Task: estimate the SCAN+rVV10 result for cubic RuPdP(110) surface in F-43m, no. 216 (7.8 Å film).
Answer: electron work function 4.8 eV

Task: estimate the vdW-DF-cx result for a neutral Ru-on-Y antisite in Y2RuNi3Ga4 in P-4m2 (30-atom cell).
Answer: average DOS within approximately ±0.4 eV of the Fermi level 0.585 states/eV per atom

Q: What does DFT-PBEsol give for the (010) surface of Sn5Se6 in C2/m (18.4 Å film)?
A: The calculated band gap is 0.0 eV.

Task: estimate the DFT-PBEsol result for a F atom occupying an O lattice site (FO) (6-fold site) in tetragonal double perovskite Ba2HoTaO6 (16.7% F).
Answer: cell length a 5.982 Å, c-axis lattice parameter 8.617 Å, average of the 2 shortest interatomic distances from the doping site 2.252 Å and lattice volume change on a per-atom basis 4.535 %

Q: What does optB88-vdW give for cubic La2RuPd in Fm-3m, no. 225?
A: The average DOS within approximately ±0.2 eV of the Fermi level is 0.626 states/eV per atom and the ⟨vF⟩ is 3.606 10⁵ m/s.

Q: What does DFT-HSE06 give for a neutral Ga vacancy (VGa) (site 2 of 2) in orthorhombic Sc3InGa2N6 in Amm2, no. 38 (24-atom cell)?
A: The calculated largest gap near EF is 1.885 eV and the calculated highest occupied to lowest unoccupied eigenvalue gap is 0.000 eV.

Task: estimate the DFT-HSE06 result for monoclinic InGaTe3(010) surface in P2_1/c, no. 14 (8.1 Å film).
Answer: ionization potential 5.8 eV

Task: estimate the HISS result for a two-dimensional crystal of monoclinic Ti2SnPtSe8 in C2/m, no. 12 (1 layer).
Answer: ionization potential 6.0 eV

Q: What does DFT-PBEsol give for Hf substituting for V in A15 V3Pt in Pm-3n (4.17% Hf)?
A: The average DOS within approximately ±0.4 eV of the Fermi level is 1.198 states/eV per atom.

Task: estimate the PET-OMat-S (machine-learned potential) result for rhombohedral ScPdCuNi3 in R3m, no. 160.
Answer: average volume per atom 13 Å^3/atom

Q: What does DFT (LDA) give for monoclinic Si(010) surface in P2_1/m, no. 11 (5.8 Å film, hydrogen-capped)?
A: The ionization potential is 5.4 eV.

Task: estimate the SOGGA result for monoclinic HfTiV10 in C2/m, no. 12.
Answer: formation energy per atom 0.1 eV atom⁻¹

Q: What does DFT-PBEsol give for monoclinic La8AuZn2 in C2/m, no. 12?
A: The calculated band gap is 0.0 eV.

Q: What does HISS give for a neutral Ti vacancy (VTi) (next to 10 Si, 2 Ti and 2 W) in monoclinic Ti3WGeSi7 in P2, no. 3 (36-atom cell)?
A: The average DOS within approximately ±0.4 eV of the Fermi level is 0.247 states/eV per atom.

Task: estimate the DFT-HSE06 result for a Pb atom occupying a Sn lattice site (PbSn) (5-fold site) in monoclinic Sr4Sn4O11 in Pm, no. 6 (12.5% Pb).
Answer: cell length a 5.815 Å, b 7.968 Å, c-axis lattice parameter 5.861 Å, average of the 5 shortest interatomic distances from the doping site 2.299 Å and lattice volume change on a per-atom basis 2.729 %

Task: estimate the DFT-PBEsol result for a Sb atom occupying a vanadium lattice site (Sb_V) in α-V2O5 in Pmmn, no. 59 (1 in 8) (remark: doubtful).
Answer: energy of substitution 4.7 eV